- CaLa4Y15 in P4/mmm: r2SCAN mean Bader effective charge Q$_B$ of Ca 1.12 e, mean Bader effective charge Q$_B$ of La -0.12 e, mean Bader effective charge Q$_B$ of Y 0.01 e
- Sc2CrAuC in P4/mmm: r2SCAN interband part of Im ε(ω) at a photon energy of 0.5 eV 36, interband part of Im ε(ω) at a photon energy of 0.75 eV 25, interband part of Im ε(ω) at a photon energy of 1 eV 20, interband part of Im ε(ω) at a photon energy of 1.25 eV 15, interband part of Im ε(ω) at a photon energy of 1.5 eV 14, interband part of Im ε(ω) at a photon energy of 2 eV 13
- tetragonal FeIn$_2$Te$_4$ in I$\bar{4}$2m: r²SCAN+rVV10 electron DOS mass m$_{de}$ 0.35 m_e, effective conduction band density of states (300 K) 5.2e+18 cm⁻³, energy difference from the first conduction band to the next with the same spin 0.58 eV, m$_h$ 2.9 m_e, m$_h$* (DOS) 4.1 m_e, VB effective density of states at 300 K 2.1e+20 cm⁻³
- trigonal Sc$_2$Ni$_{12}$Si$_7$ in P$\bar{3}$: r2SCAN reflectance at a wavelength of 450 nm 44 %, reflectance at a wavelength of 550 nm 51 %, reflectance at a wavelength of 633 nm 52 %, reflectance at a wavelength of 650 nm 52 %
- RbVP2O7 in P21/c: r²SCAN+U formation energy from the elements -2.61 eV atom⁻¹
- monoclinic Li$_3$ScPu$_2$Te$_6$ in C2/m: r²SCAN+rVV10 effective mass of holes in the b direction 0.29 m_e, m$_h$* (12° from a) 0.82 m_e, m$_h$ at 12° to the (001) plane normal 5.7 m_e
- rhombohedral Ba$_2$RhPdGa$_6$ in R$\bar{3}$m: r2SCAN real part ε$_1$ of the complex permittivity for 633 nm light 3.3, imaginary relative permittivity (2nk) at 633 nm 21
- monoclinic CsCeTiS$_4$ in P2$_1$/m: r²SCAN+rVV10 formation energy from the elements -1.89 eV atom⁻¹
- orthorhombic AgCuSbO$_4$ in Imma: r2SCAN (remark: elastically unstable) density ρ 6.61 g/cm3
- orthorhombic YSc$_2$PuO$_8$ in Cmmm: r2SCAN effective mass of holes in the b direction 0.57 m_e, hole effective mass along the c axis 2.9 m_e, hole effective mass along the a axis 21 m_e
- orthorhombic HfNiGe in Pnma: HSE06 calculated band gap in the presence of spin-orbit coupling 0.00 eV
- Ba4GeSi in R-3m: HSE06 calculated direct gap E$_g$^dir 0.37 eV, calculated band gap in the presence of spin-orbit coupling 0.33 eV, calculated E$_g$^dir (with SOC) 0.33 eV
- SrSnS3 in Pnma: GW (G0W0@r²SCAN) calculated bandgap energy 1.83 eV
- monoclinic C$_7$H$_5$CuN$_4$S in P2$_1$/c: r²SCAN + SOC energy separation of the spin-split valence bands 0.00 meV, VB spin-splitting coefficient α 0.00 eV Å, spin-orbit-induced spin splitting in the conduction band 0.00 meV, SOC-induced spin-splitting parameter α (conduction band) 0.00 eV Å
- CuHfSnS4 in Imma: r2SCAN dip position in the reflection spectrum 540 nm, minimum reflectance of the dip 27 %
- hexagonal Cu$_6$ZnAl in P$\bar{6}$m2: r2SCAN bulk elastic modulus 151 GPa
- Sr2CeSnO6 in P21/c: r²SCAN shifted to the HSE06 gap photon energy hν at the 1 per micron onset of direct absorption 4.63 eV, calculated absorption onset relative to the band gap 0.34 eV, photon energy hν at the 10 per micron onset of direct absorption 4.70 eV, α at 589 nm (direct transitions only) 0.00 per μm, ideal solar conversion efficiency of a 0.5 micron thick PV cell without phonon-assisted absorption 0.0 %
- Na2Sr3US6 in C2/m: r²SCAN+rVV10 magnetization M 0.00 μB/atom
- monoclinic LiVO$_3$: r²SCAN shifted to the HSE06 gap 589 nm refractive index for polarization 5° off the c-axis 1.97, refractive index n$_b$ at 589 nm 2.11, refractive index n for 589 nm light polarised nearly normal to the b–c plane 2.13
- LaOs2Al2B in P4/mmm: r2SCAN reflectance at a wavelength of 450 nm 37 %, reflectance at a wavelength of 550 nm 41 %, reflectance at a wavelength of 633 nm 43 %, reflectance at a wavelength of 650 nm 44 %
- monoclinic Ba$_2$Au$_2$Al in C2/m: r2SCAN interband part of Im ε(ω) at a photon energy of 3 eV 5.3, interband part of Im ε(ω) at a photon energy of 5 eV 5.8
- monoclinic La$_3$Pd$_4$Ge$_2$ in C2/m: r2SCAN mean Bader effective charge Q$_B$ of La 1.60 e, mean Bader effective charge Q$_B$ of Pd -0.91 e, mean Bader effective charge Q$_B$ of Ge -0.59 e
- cubic K$_2$NpSbO$_6$ in Fm$\bar{3}$m: r2SCAN Np spin moment magnitude (with SOC) 1.65 Bohr magnetons, spin contribution to the total magnetic moment with SOC 1.85 μB per formula unit
- triclinic C$_{20}$H$_{14}$ClNO$_4$ in P$\bar{1}$: r²SCAN+rVV10 electric field gradient (EFG) V$_{zz}$ at nitrogen nuclei -4.15 ×10²¹ V/m², N-site field-gradient asymmetry parameter 0.24, magnitude of the N quadrupole coupling constant 2.05 MHz, max. NQR freq. (N) 1.66 MHz, electric field gradient (EFG) V$_{zz}$ at chlorine nuclei 34.9 ×10²¹ V/m², Cl-site field-gradient asymmetry parameter 0.10